Al$_8$As$_5$PSb$_2$ (space group R3m), -0.5% biaxial strain parallel to (11$\bar{2}$0) by r2SCAN+D3(BJ) -> calculated band gap 0.69 eV
AgAu$_4$ (space group I4/m) by SevenNet-l3i5 (machine-learned potential) -> elastic stiffness c44 15.91 GPa, Poisson's ratio ν$_H$ in the Hill approximation 0.445, longitudinal sound velocity v$_l$ (polycrystalline) 2.966 km/s, transverse acoustic velocity v$_T$ in polycrystalline form 0.932 km/s, Debye temperature (elastic) 120.3 K